Simulation summary

Ge on Si's site next to interstitial F in diamond cubic Si in Fd-3m (net spin 1 μB at charge 0 and 0 μB at charge -1, in a metastable form at charge -1) was studied in HSE (remark: one charge is never the lowest (negative U); it has rearranged away from the named sites; the pair isn't bound at some charges; one charge would lose its carrier to a band; such values missed their lab check), where its relaxation energy (charge 0, from the geometry of charge -1) equals 0.18 eV, its Huang Rhys factor (charge 0, from the geometry of charge -1) equals 12, its effective phonon energy (charge 0, along the 0/-1 configuration coordinate) equals 15 meV, its relaxation energy (charge -1, from the geometry of charge 0) equals 0.11 eV, its Huang Rhys factor (charge -1, from the geometry of charge 0) equals 7.4 and its effective phonon energy (charge -1, along the 0/-1 configuration coordinate) equals 15 meV.